Simulation summary

Q: What does HSE06 ΔSCF on r2SCAN+rVV10 geometries give for a surface Hf atom (bonded to 6 O; 2.1 Å below the adsorbate-free surface's top heavy atom) beside reacted Ta(NtBu)(NEt2)3 (turned into C16H40N4Ta (with H from the slab, on O)) on hydroxylated (-111) surface of monoclinic HfO2 with 2.3 terminal and 2.3 bridging OH groups per nm² (surface coverage 0.57 nm⁻²) (remark: its lab check passed, but had no case like this; its calibration, in a metal, may not carry over; other products may be lower; less sure, as electrons probably drifted into a level that the hole pulls down; less sure for a transition metal in a compound)?
A: The binding energy E_b of the hafnium 4f7/2 level with respect to the vacuum level of the surface without adsorbates (calibrated to one measured line) is 21.48 eV.